When interstitial H (charge +1; 0.1 Å into the amorphous SiO2 from the interface at the C face (000-1) of 4H-SiC; nearest its centre are H at 0.0 Å, N at 1.0 Å and O at 2.3 Å) in a stack of nitrided SiO2 film on the polar 4H-SiC surfaces is calculated with PBEsol on HSE06 geometries (remark: atoms' shifts narrowly missed their lab check; one small model of the interface), the initial-state C 1s binding-energy shift caused by the defect (one atom 3.1 Å from the defect's centre) is 0.55 eV, the initial-state O 1s binding-energy shift caused by the defect (one atom 3.2 Å from the defect's centre) is 0.47 eV, the initial-state N 1s binding-energy shift caused by the defect (mean over 2 atoms 3.2 Å from the defect's centre) is 0.56 eV, the initial-state C 1s binding-energy shift caused by the defect (mean over 2 atoms 3.2 Å from the defect's centre) is 0.54 eV, the initial-state Si 2p binding-energy shift caused by the defect (one atom 3.2 Å from the defect's centre) is 0.55 eV and the initial-state N 1s binding-energy shift caused by the defect (one atom 3.3 Å from the defect's centre) is 0.56 eV.